Relaxed structures from a DFT study of the reaction O-H* + FeCp2 → O-Fe(C5H5)* + CpH (first ligand exchange) on hydroxylated monoclinic HfO2(-111), with 2.3 terminal OH and 2.3 bridging OH per nm²

They can include metastable forms and reference structures, such as a clean host or a free molecule. Learned potentials proposed many of the starting structures, and made any amorphous part.

A slab (C5FeH16Hf36O78), relaxed in r2SCAN+rVV10 with the first 45 atoms held:
136
Lattice="11.8704 0 0 -4.9449 11.0328 0 0 0 30" pbc="T T F"
H 5.751 0.775 6.004
H 0.148 4.439 6
H 6.411 8.122 6.001
O 6.536 0.742 6.556
O 0.933 4.409 6.553
O 7.196 8.091 6.554
H 7.313 2.317 6.789
H 1.708 5.995 6.787
H -3.897 9.674 6.787
O 7.827 3.063 7.194
O 2.221 6.74 7.193
O -3.384 10.418 7.194
O 10.59 0.437 7.717
O 4.985 4.115 7.717
O -0.62 7.793 7.717
O 4.18 0.523 7.891
O -1.425 4.201 7.891
O 4.84 7.878 7.891
O 1.743 1.992 8.309
Hf 9.5 2.307 8.263
O 8.008 5.67 8.308
Hf 3.895 5.984 8.263
O 2.403 9.348 8.307
Hf -1.71 9.662 8.263
Hf 6.26 0.164 8.485
O 8.253 0.694 8.528
Hf 3.756 2.563 8.468
Hf 0.655 3.841 8.484
O 2.648 4.372 8.528
Hf -1.849 6.241 8.467
Hf 6.92 7.519 8.484
O -2.957 8.05 8.527
Hf 4.416 9.918 8.467
Hf 0.508 0.409 8.787
Hf 6.774 4.087 8.787
Hf 1.168 7.764 8.787
O 5.817 2.115 9.188
O 0.213 5.793 9.187
O 6.478 9.47 9.187
O -0.555 2.245 9.378
O 5.71 5.923 9.378
O 0.105 9.6 9.378
O 8.502 3.201 9.729
O 2.897 6.879 9.728
O -2.708 10.556 9.728
O 3.698 2.766 10.434
O -1.906 6.449 10.439
O 4.357 10.117 10.433
O 6.612 0.146 10.784
O 1.007 3.828 10.79
O 7.277 7.497 10.792
O 0.206 0.3 10.938
O 6.472 3.979 10.938
O 0.867 7.655 10.941
Hf 5.49 1.977 11.294
Hf -0.124 5.663 11.31
Hf 6.156 9.327 11.294
Hf -0.266 2.277 11.542
Hf 6 5.957 11.546
O 4.226 0.414 11.624
O -1.382 4.089 11.617
O 4.885 7.769 11.619
Hf 0.392 9.631 11.551
O 9.625 1.68 11.673
Hf 8.511 3.494 11.749
O 4.018 5.361 11.674
Hf 2.906 7.173 11.75
O -1.579 9.036 11.685
Hf -2.698 10.846 11.753
Hf 8.362 0.118 11.978
Hf 2.754 3.798 11.982
Hf -2.835 7.469 12.011
O 1.774 1.793 12.355
O 8.035 5.47 12.364
O 2.426 9.15 12.361
O 7.233 1.948 12.499
O 1.632 5.63 12.512
O -3.969 9.303 12.489
O 4.553 3.016 12.844
O 5.207 10.362 12.841
O -1.056 6.669 12.874
O -0.274 2.533 13.573
O 5.983 6.213 13.581
O 0.374 9.892 13.587
O 8.799 3.503 13.904
O 3.204 7.204 13.921
O -2.402 10.888 13.935
O 2.428 3.661 14.081
O -3.167 7.33 14.112
O 3.085 11.019 14.08
Hf 1.474 1.681 14.509
Hf 7.74 5.356 14.505
Hf 2.123 9.036 14.509
O 5.599 1.41 14.725
O 6.238 8.753 14.726
Hf 7.594 1.934 14.791
Hf 4.496 3.228 14.805
O 0 5.056 14.777
Hf 1.995 5.605 14.799
Hf -3.65 9.296 14.813
Hf 5.141 10.568 14.803
Hf -1.105 6.841 14.891
O 0.224 0.107 14.992
Hf -1.264 3.442 15.036
O 6.509 3.78 15.01
Hf 5.006 7.15 15.037
O 0.915 7.445 15.021
Hf -0.586 10.867 15.04
O 9.657 1.566 15.414
O 4.063 5.253 15.41
O -1.512 8.951 15.422
O 3.272 1.685 15.576
O -2.356 5.261 15.565
O 3.914 9.021 15.579
O 0.42 2.699 16.102
O 6.7 6.413 16.105
O 1.097 10.105 16.092
H 0.94 3.446 16.499
H 7.227 7.148 16.504
H 1.617 10.861 16.483
O 7.298 1.348 16.725
O 1.723 4.997 16.731
O -3.726 8.75 16.694
Fe -2.044 8.315 17.206
H 8.087 1.305 17.271
H 2.512 4.96 17.278
H -0.235 6.048 17.277
C -0.786 6.833 17.789
H 0.696 8.503 17.817
C -0.231 8.087 18.176
H 9.092 5.904 18.257
C -2.087 6.72 18.406
C -1.192 8.757 18.977
C -2.326 7.897 19.157
H -1.1 9.766 19.352
H -3.24 8.148 19.672

A slab (C5FeH16Hf36O78), relaxed in r2SCAN+rVV10 with the first 45 atoms held:
136
Lattice="11.8704 0 0 -4.9449 11.0328 0 0 0 30" pbc="T T F"
H 5.751 0.775 6.004
H 0.148 4.439 6
H 6.411 8.122 6.001
O 6.536 0.742 6.556
O 0.933 4.409 6.553
O 7.196 8.091 6.554
H 7.313 2.317 6.789
H 1.708 5.995 6.787
H -3.897 9.674 6.787
O 7.827 3.063 7.194
O 2.221 6.74 7.193
O -3.384 10.418 7.194
O 10.59 0.437 7.717
O 4.985 4.115 7.717
O -0.62 7.793 7.717
O 4.18 0.523 7.891
O -1.425 4.201 7.891
O 4.84 7.878 7.891
O 1.743 1.992 8.309
Hf 9.5 2.307 8.263
O 8.008 5.67 8.308
Hf 3.895 5.984 8.263
O 2.403 9.348 8.307
Hf -1.71 9.662 8.263
Hf 6.26 0.164 8.485
O 8.253 0.694 8.528
Hf 3.756 2.563 8.468
Hf 0.655 3.841 8.484
O 2.648 4.372 8.528
Hf -1.849 6.241 8.467
Hf 6.92 7.519 8.484
O -2.957 8.05 8.527
Hf 4.416 9.918 8.467
Hf 0.508 0.409 8.787
Hf 6.774 4.087 8.787
Hf 1.168 7.764 8.787
O 5.817 2.115 9.188
O 0.213 5.793 9.187
O 6.478 9.47 9.187
O -0.555 2.245 9.378
O 5.71 5.923 9.378
O 0.105 9.6 9.378
O 8.502 3.201 9.729
O 2.897 6.879 9.728
O -2.708 10.556 9.728
O 3.698 2.765 10.435
O -1.906 6.449 10.439
O 4.357 10.118 10.433
O 6.611 0.146 10.784
O 1.007 3.827 10.79
O 7.277 7.497 10.792
O 0.205 0.299 10.938
O 6.472 3.98 10.938
O 0.867 7.655 10.941
Hf 5.49 1.977 11.294
Hf -0.122 5.662 11.309
Hf 6.156 9.328 11.294
Hf -0.266 2.276 11.542
Hf 6 5.957 11.546
O 4.226 0.414 11.626
O -1.381 4.089 11.617
O 4.885 7.769 11.618
Hf 0.392 9.631 11.551
O 9.625 1.681 11.672
Hf 8.511 3.495 11.749
O 4.018 5.361 11.674
Hf 2.906 7.173 11.75
O -1.579 9.036 11.685
Hf -2.698 10.845 11.754
Hf 8.361 0.119 11.978
Hf 2.754 3.798 11.982
Hf -2.835 7.469 12.01
O 1.774 1.791 12.357
O 8.036 5.471 12.365
O 2.426 9.15 12.361
O 7.233 1.948 12.498
O 1.632 5.63 12.512
O -3.97 9.302 12.489
O 4.554 3.016 12.844
O 5.207 10.365 12.841
O -1.054 6.668 12.873
O -0.274 2.532 13.573
O 5.983 6.213 13.58
O 0.374 9.892 13.587
O 8.799 3.502 13.904
O 3.203 7.204 13.921
O -2.403 10.884 13.937
O 2.428 3.661 14.081
O -3.161 7.333 14.112
O 3.084 11.019 14.08
Hf 1.473 1.679 14.509
Hf 7.738 5.357 14.507
Hf 2.122 9.036 14.51
O 5.6 1.412 14.724
O 6.233 8.754 14.72
Hf 7.594 1.935 14.791
Hf 4.495 3.23 14.805
O 0 5.055 14.776
Hf 1.995 5.605 14.798
Hf -3.659 9.293 14.817
Hf 5.137 10.57 14.803
Hf -1.103 6.835 14.886
O 0.221 0.106 14.995
Hf -1.265 3.441 15.036
O 6.51 3.781 15.01
Hf 5.006 7.149 15.038
O 0.914 7.444 15.022
Hf -0.585 10.871 15.038
O 9.656 1.567 15.415
O 4.063 5.252 15.41
O -1.501 8.955 15.43
O 3.272 1.685 15.575
O -2.354 5.26 15.563
O 3.913 9.022 15.58
O 0.42 2.699 16.102
O 6.702 6.419 16.101
O 1.096 10.104 16.092
H 0.941 3.446 16.499
H 7.233 7.164 16.488
H 1.616 10.859 16.485
O 7.297 1.351 16.725
O 1.726 4.994 16.73
O -3.735 8.715 16.683
Fe -2.024 8.336 17.198
H 8.085 1.31 17.273
H 2.516 4.955 17.274
H -0.233 6.015 17.341
C -0.766 6.816 17.844
H 0.754 8.454 17.852
C -0.18 8.063 18.223
H 9.107 5.933 18.363
C -2.055 6.741 18.471
C -1.092 8.754 19.053
C -2.248 7.937 19.216
H -0.954 9.747 19.454
H -3.148 8.214 19.743

A slab (C5FeH16Hf36O78, net moment 2 μB), relaxed in r2SCAN+rVV10 with the first 45 atoms held:
136
Lattice="11.8704 0 0 -4.9449 11.0328 0 0 0 30" pbc="T T F"
H 5.751 0.775 6.004
H 0.148 4.439 6
H 6.411 8.122 6.001
O 6.536 0.742 6.556
O 0.933 4.409 6.553
O 7.196 8.091 6.554
H 7.313 2.317 6.789
H 1.708 5.995 6.787
H -3.897 9.674 6.787
O 7.827 3.063 7.194
O 2.221 6.74 7.193
O -3.384 10.418 7.194
O 10.59 0.437 7.717
O 4.985 4.115 7.717
O -0.62 7.793 7.717
O 4.18 0.523 7.891
O -1.425 4.201 7.891
O 4.84 7.878 7.891
O 1.743 1.992 8.309
Hf 9.5 2.307 8.263
O 8.008 5.67 8.308
Hf 3.895 5.984 8.263
O 2.403 9.348 8.307
Hf -1.71 9.662 8.263
Hf 6.26 0.164 8.485
O 8.253 0.694 8.528
Hf 3.756 2.563 8.468
Hf 0.655 3.841 8.484
O 2.648 4.372 8.528
Hf -1.849 6.241 8.467
Hf 6.92 7.519 8.484
O -2.957 8.05 8.527
Hf 4.416 9.918 8.467
Hf 0.508 0.409 8.787
Hf 6.774 4.087 8.787
Hf 1.168 7.764 8.787
O 5.817 2.115 9.188
O 0.213 5.793 9.187
O 6.478 9.47 9.187
O -0.555 2.245 9.378
O 5.71 5.923 9.378
O 0.105 9.6 9.378
O 8.502 3.201 9.729
O 2.897 6.879 9.728
O -2.708 10.556 9.728
O 3.698 2.766 10.434
O -1.906 6.448 10.439
O 4.357 10.118 10.433
O 6.611 0.146 10.783
O 1.008 3.827 10.79
O 7.278 7.498 10.793
O 0.206 0.299 10.939
O 6.472 3.98 10.938
O 0.867 7.656 10.941
Hf 5.49 1.978 11.294
Hf -0.123 5.662 11.309
Hf 6.156 9.328 11.294
Hf -0.266 2.276 11.542
Hf 6 5.958 11.546
O 4.225 0.415 11.624
O -1.381 4.088 11.615
O 4.885 7.769 11.616
Hf 0.392 9.632 11.553
O 9.626 1.679 11.672
Hf 8.512 3.495 11.749
O 4.019 5.362 11.674
O -1.579 9.036 11.687
Hf 2.906 7.173 11.75
Hf -2.697 10.846 11.754
Hf 8.361 0.119 11.977
Hf 2.754 3.799 11.981
Hf -2.833 7.467 12.011
O 1.775 1.792 12.356
O 8.035 5.47 12.364
O 2.426 9.15 12.361
O 7.233 1.948 12.497
O 1.632 5.631 12.511
O -3.97 9.302 12.494
O 4.554 3.018 12.842
O 5.206 10.361 12.841
O -1.056 6.665 12.872
O -0.273 2.533 13.572
O 5.983 6.217 13.579
O 0.377 9.9 13.587
O 8.801 3.499 13.902
O 3.203 7.204 13.921
O -2.402 10.885 13.939
O 2.429 3.663 14.08
O -3.161 7.331 14.113
O 3.085 11.021 14.08
Hf 1.474 1.681 14.508
Hf 7.74 5.357 14.507
Hf 2.12 9.036 14.509
O 5.602 1.417 14.722
O 6.234 8.757 14.729
Hf 7.595 1.937 14.791
Hf 4.496 3.234 14.803
O 0.003 5.051 14.776
Hf 1.995 5.605 14.8
Hf -3.665 9.296 14.806
Hf 5.134 10.571 14.803
Hf -1.104 6.825 14.891
O 0.22 0.109 14.988
Hf -1.265 3.438 15.039
O 6.51 3.784 15.008
Hf 5.006 7.148 15.039
O 0.915 7.442 15.023
Hf -0.582 10.882 15.044
O 9.656 1.566 15.417
O 4.065 5.255 15.411
O -1.483 8.955 15.409
O 3.274 1.691 15.573
O -2.354 5.251 15.563
O 3.912 9.022 15.578
O 0.422 2.697 16.102
O 6.705 6.419 16.099
O 1.099 10.108 16.09
H 0.942 3.444 16.5
H 7.244 7.163 16.477
H 1.619 10.86 16.487
O 7.296 1.355 16.724
O 1.728 4.993 16.73
O -3.718 8.711 16.675
Fe -1.998 8.372 17.148
H 8.082 1.318 17.276
H 2.518 4.952 17.275
H -0.241 5.992 17.424
H 0.817 8.415 17.847
C -0.752 6.825 17.895
C -0.13 8.072 18.234
H 9.097 6.037 18.447
C -2.039 6.826 18.506
C -0.987 8.815 19.07
C -2.182 8.069 19.212
H -0.795 9.8 19.466
H -3.072 8.393 19.731

A slab (C5FeH16Hf36O78), relaxed in r2SCAN+rVV10 with the first 45 atoms held:
136
Lattice="11.8704 0 0 -4.9449 11.0328 0 0 0 30" pbc="T T F"
H 5.751 0.775 6.004
H 0.148 4.439 6
H 6.411 8.122 6.001
O 6.536 0.742 6.556
O 0.933 4.409 6.553
O 7.196 8.091 6.554
H 7.313 2.317 6.789
H 1.708 5.995 6.787
H -3.897 9.674 6.787
O 7.827 3.063 7.194
O 2.221 6.74 7.193
O -3.384 10.418 7.194
O 10.59 0.437 7.717
O 4.985 4.115 7.717
O -0.62 7.793 7.717
O 4.18 0.523 7.891
O -1.425 4.201 7.891
O 4.84 7.878 7.891
O 1.743 1.992 8.309
Hf 9.5 2.307 8.263
O 8.008 5.67 8.308
Hf 3.895 5.984 8.263
O 2.403 9.348 8.307
Hf -1.71 9.662 8.263
Hf 6.26 0.164 8.485
O 8.253 0.694 8.528
Hf 3.756 2.563 8.468
Hf 0.655 3.841 8.484
O 2.648 4.372 8.528
Hf -1.849 6.241 8.467
Hf 6.92 7.519 8.484
O -2.957 8.05 8.527
Hf 4.416 9.918 8.467
Hf 0.508 0.409 8.787
Hf 6.774 4.087 8.787
Hf 1.168 7.764 8.787
O 5.817 2.115 9.188
O 0.213 5.793 9.187
O 6.478 9.47 9.187
O -0.555 2.245 9.378
O 5.71 5.923 9.378
O 0.105 9.6 9.378
O 8.502 3.201 9.729
O 2.897 6.879 9.728
O -2.708 10.556 9.728
O 3.701 2.781 10.433
O -1.905 6.444 10.43
O 4.373 10.142 10.44
O 6.618 0.151 10.792
O 1.011 3.821 10.781
O 7.278 7.519 10.784
O 0.207 0.293 10.946
O 6.467 3.982 10.94
O 0.863 7.656 10.938
Hf 5.493 1.983 11.293
Hf -0.109 5.648 11.286
Hf 6.148 9.331 11.296
Hf -0.268 2.277 11.547
Hf 0.388 9.635 11.538
O 4.216 0.415 11.588
O -1.378 4.087 11.61
Hf 6.002 5.963 11.554
O 4.875 7.77 11.571
O 9.635 1.674 11.706
O 4.028 5.359 11.703
O -1.596 9.036 11.687
Hf -2.699 10.849 11.748
Hf 8.508 3.513 11.767
Hf 2.909 7.171 11.756
Hf 8.364 0.121 11.992
Hf 2.755 3.799 11.989
Hf -2.856 7.458 11.981
O 2.432 9.153 12.345
O 1.774 1.795 12.352
O 8.033 5.485 12.35
O 7.235 1.964 12.497
O 1.625 5.621 12.496
O -3.995 9.301 12.552
O 4.537 2.989 12.847
O -1.056 6.665 12.833
O 5.22 10.289 12.898
O -0.266 2.55 13.58
O 6.013 6.34 13.563
O 0.383 9.927 13.56
O 8.824 3.516 13.926
O 3.179 7.193 13.922
O -2.379 10.891 13.91
O 8.034 0.021 14.072
O 2.418 3.661 14.098
O -3.155 7.367 14.082
Hf 1.487 1.687 14.497
Hf 2.124 9.04 14.48
Hf 7.691 5.436 14.587
O 5.611 1.399 14.749
Hf 7.6 1.948 14.796
Hf 4.498 3.207 14.809
O 0.006 5.071 14.77
Hf 2 5.619 14.808
Hf -1.103 6.884 14.786
Hf -3.555 9.3 14.781
Hf 5.152 10.597 14.849
O 0.267 0.105 14.958
Hf -1.266 3.48 15.026
O 6.503 3.778 14.97
O 0.888 7.463 14.985
Hf -0.577 10.843 15.04
Hf 4.988 7.091 15.118
O 6.3 8.804 15.185
O 9.682 1.575 15.445
O 4.074 5.214 15.365
O -1.521 8.934 15.387
O 3.885 9.055 15.479
O 3.269 1.656 15.579
O -2.318 5.351 15.577
O 6.752 6.421 16.03
O 0.435 2.708 16.115
O 1.087 10.073 16.1
H 0.984 3.392 16.54
H 1.608 10.821 16.492
O 7.316 1.364 16.734
O 1.855 5.324 16.802
O -3.675 8.802 16.791
Fe 6.438 8.041 17.134
H -2.885 8.51 17.249
H 8.112 1.354 17.272
H 1.068 5.603 17.275
H 3.69 7.217 17.591
H 4.365 9.84 17.821
C 4.629 7.619 17.961
C 4.958 9.007 18.167
H 5.767 5.786 18.535
C 5.668 6.859 18.589
C 6.177 9.088 18.873
C 6.628 7.746 19.127
H 6.709 9.996 19.112
H 7.553 7.459 19.604

A slab (C5FeH16Hf36O78), relaxed in r2SCAN+rVV10 with the first 45 atoms held:
136
Lattice="11.8704 0 0 -4.9449 11.0328 0 0 0 30" pbc="T T F"
H 5.751 0.775 6.004
H 0.148 4.439 6
H 6.411 8.122 6.001
O 6.536 0.742 6.556
O 0.933 4.409 6.553
O 7.196 8.091 6.554
H 7.313 2.317 6.789
H 1.708 5.995 6.787
H -3.897 9.674 6.787
O 7.827 3.063 7.194
O 2.221 6.74 7.193
O -3.384 10.418 7.194
O 10.59 0.437 7.717
O 4.985 4.115 7.717
O -0.62 7.793 7.717
O 4.18 0.523 7.891
O -1.425 4.201 7.891
O 4.84 7.878 7.891
O 1.743 1.992 8.309
Hf 9.5 2.307 8.263
O 8.008 5.67 8.308
Hf 3.895 5.984 8.263
O 2.403 9.348 8.307
Hf -1.71 9.662 8.263
Hf 6.26 0.164 8.485
O 8.253 0.694 8.528
Hf 3.756 2.563 8.468
Hf 0.655 3.841 8.484
O 2.648 4.372 8.528
Hf -1.849 6.241 8.467
Hf 6.92 7.519 8.484
O -2.957 8.05 8.527
Hf 4.416 9.918 8.467
Hf 0.508 0.409 8.787
Hf 6.774 4.087 8.787
Hf 1.168 7.764 8.787
O 5.817 2.116 9.188
O 0.213 5.793 9.187
O 6.478 9.47 9.187
O -0.556 2.245 9.378
O 5.71 5.923 9.378
O 0.104 9.6 9.378
O 8.502 3.201 9.728
O 2.897 6.879 9.728
O -2.708 10.556 9.728
O 3.695 2.762 10.435
O -1.904 6.438 10.433
O 4.359 10.121 10.435
O 6.61 0.145 10.788
O 1.007 3.824 10.788
O 7.274 7.512 10.788
O 0.206 0.296 10.939
O 6.468 3.976 10.939
O 0.866 7.654 10.939
Hf 5.491 1.978 11.295
Hf -0.11 5.652 11.297
Hf 6.147 9.332 11.295
Hf -0.272 2.275 11.547
Hf 0.39 9.628 11.547
O 4.225 0.412 11.623
O -1.378 4.091 11.627
Hf 5.999 5.955 11.552
O 4.883 7.77 11.613
O 9.622 1.683 11.675
O 4.02 5.357 11.678
O -1.591 9.036 11.674
Hf -2.697 10.853 11.747
Hf 8.507 3.504 11.76
Hf 2.911 7.172 11.757
Hf 8.359 0.122 11.984
Hf 2.755 3.794 11.986
Hf -2.847 7.461 11.979
O 1.767 1.792 12.358
O 8.034 5.479 12.351
O 2.428 9.148 12.359
O 7.233 1.952 12.501
O 1.633 5.627 12.506
O -3.978 9.307 12.525
O 4.546 3.003 12.845
O -1.046 6.685 12.845
O 5.214 10.367 12.846
O -0.287 2.515 13.582
O 5.975 6.217 13.573
O 0.367 9.869 13.582
O 8.798 3.517 13.926
O 3.194 7.202 13.939
O -2.414 10.876 13.916
O 2.416 3.651 14.084
O -3.161 7.341 14.069
O 3.08 11.018 14.076
Hf 1.464 1.68 14.516
Hf 7.701 5.386 14.549
Hf 2.131 9.031 14.512
O 5.589 1.38 14.738
O -0.011 5.065 14.73
Hf 7.585 1.927 14.799
Hf 4.489 3.203 14.807
Hf 1.984 5.604 14.8
Hf -1.114 6.88 14.811
O 6.255 8.763 14.761
Hf -3.621 9.275 14.754
Hf 5.148 10.572 14.809
O 0.252 0.085 15.04
Hf -1.271 3.47 15.03
O 6.497 3.752 15.002
O 0.894 7.449 15.022
Hf -0.604 10.817 15.036
Hf 5.025 7.129 15.087
O 9.657 1.566 15.422
O 4.042 5.221 15.415
O -1.583 8.938 15.438
O 3.256 1.656 15.58
O -2.334 5.338 15.575
O 3.913 9.049 15.574
O 6.716 6.386 16.019
O 0.412 2.717 16.103
O 1.071 10.067 16.105
H 0.923 3.473 16.495
H 1.587 10.82 16.498
O 7.296 1.342 16.737
O 1.69 5.031 16.74
O 7.989 8.618 16.758
H 8.103 1.301 17.257
H 2.493 4.948 17.261
H -3.136 8.81 17.335
Fe 6.609 7.496 17.525
H 3.794 7.214 17.618
C 4.719 7.331 18.171
H 4.928 9.56 18.259
H 5.406 5.233 18.542
C 5.297 8.591 18.56
C 5.522 6.291 18.721
C 6.598 6.911 19.426
C 6.438 8.328 19.364
H 7.111 9.066 19.774
H 7.429 6.389 19.88

A slab (C5FeH16Hf36O78), relaxed in r2SCAN+rVV10 with the first 45 atoms held:
136
Lattice="11.8704 0 0 -4.9449 11.0328 0 0 0 30" pbc="T T F"
H 5.751 0.775 6.004
H 0.148 4.439 6
H 6.411 8.122 6.001
O 6.536 0.742 6.556
O 0.933 4.409 6.553
O 7.196 8.091 6.554
H 7.313 2.317 6.789
H 1.708 5.995 6.787
H -3.897 9.674 6.787
O 7.827 3.063 7.194
O 2.221 6.74 7.193
O -3.384 10.418 7.194
O 10.59 0.437 7.717
O 4.985 4.115 7.717
O -0.62 7.793 7.717
O 4.18 0.523 7.891
O -1.425 4.201 7.891
O 4.84 7.878 7.891
O 1.743 1.992 8.309
Hf 9.5 2.307 8.263
O 8.008 5.67 8.308
Hf 3.895 5.984 8.263
O 2.403 9.348 8.307
Hf -1.71 9.662 8.263
Hf 6.26 0.164 8.485
O 8.253 0.694 8.528
Hf 3.756 2.563 8.468
Hf 0.655 3.841 8.484
O 2.648 4.372 8.528
Hf -1.849 6.241 8.467
Hf 6.92 7.519 8.484
O -2.957 8.05 8.527
Hf 4.416 9.918 8.467
Hf 0.508 0.409 8.787
Hf 6.774 4.087 8.787
Hf 1.168 7.764 8.787
O 5.817 2.116 9.188
O 0.213 5.793 9.187
O 6.478 9.47 9.187
O -0.556 2.245 9.378
O 5.71 5.923 9.378
O 0.104 9.6 9.378
O 8.502 3.201 9.728
O 2.897 6.879 9.728
O -2.708 10.556 9.728
O 3.696 2.764 10.434
O -1.904 6.44 10.433
O 4.36 10.123 10.435
O 6.611 0.145 10.788
O 1.008 3.824 10.787
O 7.275 7.513 10.787
O 0.206 0.296 10.939
O 6.468 3.977 10.939
O 0.866 7.654 10.938
Hf 5.492 1.978 11.295
Hf -0.111 5.652 11.295
Hf 6.148 9.332 11.294
Hf -0.271 2.275 11.547
Hf 0.39 9.628 11.547
O 4.224 0.412 11.619
O -1.379 4.09 11.622
Hf 6 5.956 11.553
O 4.883 7.77 11.608
O 9.624 1.682 11.679
O 4.021 5.357 11.68
O -1.592 9.036 11.675
Hf -2.697 10.852 11.748
Hf 8.508 3.505 11.76
Hf 2.911 7.171 11.757
Hf 8.36 0.121 11.984
Hf 2.755 3.795 11.985
Hf -2.849 7.462 11.982
O 1.768 1.792 12.357
O 8.034 5.48 12.35
O 2.428 9.148 12.358
O 7.234 1.953 12.5
O 1.633 5.627 12.504
O -3.98 9.307 12.527
O 4.545 3.002 12.844
O -1.047 6.685 12.843
O 5.212 10.355 12.851
O -0.284 2.524 13.58
O 5.979 6.23 13.574
O 0.366 9.872 13.581
O 8.801 3.518 13.925
O 3.197 7.198 13.938
O -2.408 10.876 13.917
O 2.42 3.654 14.083
O -3.162 7.345 14.075
O 3.079 11.021 14.074
Hf 1.466 1.683 14.515
Hf 7.705 5.386 14.549
Hf 2.132 9.031 14.509
O 5.59 1.38 14.738
O -0.008 5.066 14.729
Hf 7.587 1.928 14.797
Hf 4.491 3.203 14.807
Hf 1.986 5.604 14.8
Hf -1.11 6.88 14.807
O 6.263 8.766 14.807
Hf -3.617 9.284 14.762
Hf 5.147 10.574 14.812
O 0.25 0.094 15.019
Hf -1.269 3.471 15.031
O 6.498 3.753 14.994
O 0.897 7.449 15.018
Hf -0.6 10.819 15.039
Hf 5.021 7.124 15.094
O 9.659 1.566 15.421
O 4.045 5.222 15.42
O -1.575 8.931 15.44
O 3.258 1.657 15.579
O -2.329 5.339 15.575
O 3.907 9.05 15.563
O 6.721 6.368 16.025
O 0.414 2.718 16.102
O 1.074 10.067 16.104
H 0.925 3.473 16.496
H 1.591 10.819 16.497
O 7.298 1.343 16.734
O 1.691 5.033 16.74
O -3.848 8.71 16.787
H 8.103 1.305 17.258
H 2.494 4.955 17.261
H -3.007 8.685 17.252
Fe 6.607 7.558 17.479
H 3.729 7.286 17.643
C 4.663 7.418 18.176
H 4.853 9.645 18.285
H 5.328 5.324 18.618
C 5.226 8.672 18.568
C 5.453 6.384 18.776
C 6.351 8.404 19.393
C 6.489 6.995 19.523
H 7.022 9.144 19.801
H 7.276 6.48 20.052

A slab (C5FeH16Hf36O78, net moment 4 μB), relaxed in r2SCAN+rVV10 with the first 45 atoms held:
136
Lattice="11.8704 0 0 -4.9449 11.0328 0 0 0 30" pbc="T T F"
H 5.751 0.775 6.004
H 0.148 4.439 6
H 6.411 8.122 6.001
O 6.536 0.742 6.556
O 0.933 4.409 6.553
O 7.196 8.091 6.554
H 7.313 2.317 6.789
H 1.708 5.995 6.787
H -3.897 9.674 6.787
O 7.827 3.063 7.194
O 2.221 6.74 7.193
O -3.384 10.418 7.194
O 10.59 0.437 7.717
O 4.985 4.115 7.717
O -0.62 7.793 7.717
O 4.18 0.523 7.891
O -1.425 4.201 7.891
O 4.84 7.878 7.891
O 1.743 1.992 8.309
Hf 9.5 2.307 8.263
O 8.008 5.67 8.308
Hf 3.895 5.984 8.263
O 2.403 9.348 8.307
Hf -1.71 9.662 8.263
Hf 6.26 0.164 8.485
O 8.253 0.694 8.528
Hf 3.756 2.563 8.468
Hf 0.655 3.841 8.484
O 2.648 4.372 8.528
Hf -1.849 6.241 8.467
Hf 6.92 7.519 8.484
O -2.957 8.05 8.527
Hf 4.416 9.918 8.467
Hf 0.508 0.409 8.787
Hf 6.774 4.087 8.787
Hf 1.168 7.764 8.787
O 5.817 2.116 9.188
O 0.213 5.793 9.187
O 6.478 9.47 9.187
O -0.556 2.245 9.378
O 5.71 5.923 9.378
O 0.104 9.6 9.378
O 8.502 3.201 9.728
O 2.897 6.879 9.728
O -2.708 10.556 9.728
O 3.696 2.762 10.434
O -1.905 6.451 10.441
O 4.356 10.118 10.432
O 6.61 0.146 10.781
O 1.007 3.826 10.79
O 7.278 7.497 10.792
O 0.206 0.299 10.937
O 6.474 3.981 10.939
O 0.866 7.654 10.941
Hf 5.489 1.976 11.294
Hf -0.123 5.661 11.309
Hf 6.155 9.329 11.295
Hf -0.267 2.275 11.542
Hf 6.001 5.958 11.545
Hf 0.394 9.63 11.546
O 4.227 0.413 11.634
O -1.381 4.09 11.617
O 4.884 7.769 11.618
O 9.624 1.683 11.669
Hf 8.511 3.497 11.75
O 4.018 5.361 11.672
Hf 2.906 7.173 11.749
O -1.578 9.034 11.682
Hf -2.7 10.841 11.755
Hf 8.361 0.12 11.976
Hf 2.754 3.797 11.98
Hf -2.836 7.471 12.014
O 1.774 1.786 12.358
O 8.04 5.476 12.369
O 2.429 9.15 12.358
O 7.233 1.948 12.495
O 1.631 5.629 12.511
O -3.971 9.3 12.491
O 4.554 3.018 12.841
O 5.206 10.374 12.836
O -1.053 6.668 12.881
O -0.276 2.532 13.572
O 5.983 6.209 13.576
O 0.376 9.882 13.58
O 8.798 3.502 13.904
O 3.199 7.204 13.919
O -2.411 10.867 13.941
O 2.425 3.657 14.076
O -3.15 7.346 14.123
O 3.082 11.018 14.078
Hf 1.47 1.675 14.509
Hf 7.734 5.356 14.51
Hf 2.123 9.034 14.511
O 5.601 1.412 14.717
O 6.224 8.751 14.684
Hf 7.593 1.935 14.792
Hf 4.494 3.227 14.802
O -0.003 5.058 14.778
Hf 1.996 5.6 14.795
Hf -3.679 9.287 14.837
Hf 5.132 10.57 14.799
Hf -1.101 6.839 14.888
O 0.216 0.104 15
Hf -1.266 3.441 15.036
O 6.51 3.781 15.009
Hf 5.003 7.148 15.032
O 0.916 7.441 15.025
Hf -0.584 10.867 15.02
O 9.655 1.566 15.412
O 4.064 5.25 15.397
O -1.479 8.971 15.489
O 3.271 1.68 15.566
O -2.356 5.266 15.558
O 3.915 9.021 15.578
O 0.419 2.696 16.097
O 6.69 6.417 16.094
O 1.095 10.105 16.088
H 0.944 3.44 16.495
H 7.209 7.173 16.484
H 1.614 10.859 16.483
O 7.295 1.354 16.724
O 1.74 4.963 16.716
O -3.83 8.707 16.699
H 8.077 1.315 17.28
H 2.522 4.933 17.273
H -0.135 5.982 17.336
Fe -2.114 8.37 17.318
C -0.675 6.722 17.916
H 0.736 8.451 17.909
C -0.147 7.983 18.317
H -2.511 5.636 18.589
C -1.863 6.495 18.68
C -1.029 8.549 19.273
C -2.071 7.606 19.516
H -0.903 9.497 19.773
H -2.914 7.754 20.175
